Simulation summary

C10H16N2Se2 in P-1, at 1 gigapascals | r2SCAN+D3(BJ) (remark: doubtful) | m_e*: 2.31 m0